Q: What does r²SCAN+rVV10//rev-vdW-DF2 give for the reaction cyclo[CCH(O)CH2CH2CHCHCH2CH2]* → cyclo[CCH(O)CH2CH2CCHCH2CH2]* + H* on Rh(100) (remark: not checked against measurements)?
A: The reaction energy with each species adsorbed separately is -0.35 eV.

Q: What does optB88-vdW//rev-vdW-DF2 give for the reaction Cu(dmap)2* → Cu(CH3N(CH3)CH2C(CH3)O)(dmap)* + H* on Al/Cu-terminated η2-CuAl(001) (axes b < c < a) (dmap: 1-dimethylamino-2-propoxide) (remark: this method puts whole depositions too far uphill)?
A: The reaction energy with each species adsorbed separately is 0.63 eV.

Task: estimate the RPBE//rev-vdW-DF2 result for the reaction CHNC(CH3)NCH* → CHNC(CH3)NC* + H* on Al/Ru-terminated RuAl(110) (remark: not checked against measurements).
Answer: reaction energy with each species adsorbed separately -0.77 eV

Q: What does RPBE//rev-vdW-DF2 give for the reaction N2H4* → 2 NH2* on Ir(211) precovered with 12.8 F per nm² (1.09 nm² cell) (remark: not checked against measurements; the layer rearranges into a higher form than its reference, and a lower one may exist)?
A: The reaction energy with each species adsorbed separately is 0.34 eV.

Task: estimate the rev-vdW-DF2//r²SCAN+rVV10 result for the etch step (*O)SiF3 + H(g) → *OH + SiF3(g) (H• breaking the last Si-O back bond, from the O side; once the site has reacted with 1 HF) on OH-terminated α-quartz SiO2(0001) (geminal silanols, 9.7 OH/nm²) (1.44 nm² supercell) (remark: not checked against measurements).
Answer: ΔE_rxn with reactants and products at infinite separation 0.39 eV

Q: What does optB88-vdW//rev-vdW-DF2 give for HCOOH(a) → COOH(a) + H(a) on Ru(0001) precovered with 1.3 1,5-COD/nm² (1.59 nm² cell, cod: 1,5-cyclooctadiene) (remark: not checked against measurements)?
A: The reaction energy with each species adsorbed separately is -0.89 eV.

Q: What does RPBE//r²SCAN+rVV10 give for the etch step (*N)2(*NH)SiF + HF(g) + HF(g) → (*N)2SiF2···*NH2 + HF(g) (HF adding across the Si-N back bond (to *NH), with a second HF as the proton's relay) on β-Si3N4(0001) with 6.0 NH2 and 6.0 NH per nm² (1.50 nm² cell) (remark: not checked against measurements)?
A: The ΔE (separated reactants → separated products) is 0.65 eV, the ΔE from separated reactants to adsorbed products, prior to desorption is 0.20 eV and the energy of the desorbed gaseous product relative to its adsorbed state is 0.45 eV.

Task: estimate the optB88-vdW//rev-vdW-DF2 result for Al(CH3)3Cl(ads) → Al(CH3)3(ads) + Cl(ads) on Al-terminated D023-ZrAl3(110) (remark: this method puts whole depositions too far uphill).
Answer: reaction energy with each species adsorbed separately -0.55 eV

Task: estimate the rev-vdW-DF2 result for CH3N* → CH2N* + H* on Al/Cu-terminated θ-CuAl2(101) (remark: not checked against measurements).
Answer: reaction energy with each species adsorbed separately 0.56 eV

Q: What does rev-vdW-DF2//r²SCAN+rVV10 give for the etch step (*Si)SiH3 → *SiH + SiH2(g) (SiH2 leaving; once the site has reacted with 2 H2) on H-terminated Si(110) (one H per surface Si atom) (1.25 nm² supercell) (remark: r2SCAN+rVV10 missed its lab check on desorption; may include the relief of strain in an etched pit)?
A: The reaction energy for infinitely separated products is 1.90 eV.

Task: estimate the HSE06-D3(BJ)//r²SCAN+rVV10 result for the reaction CH3* + H* → CH4(g) (recombinative desorption) at two top atoms that face each other across a trough (Ge-CH3 and Ge-H) on otherwise H-covered Ge(110) (1.36 nm² cell) (remark: not checked against measurements; a state with two lone dangling bonds may have a lower, spin-polarized form).
Answer: energy of reaction to the separated products 1.34 eV, ΔE(ads. products), pre-desorption reaction energy 1.21 eV and energy needed to release the adsorbed product into the gas phase 0.13 eV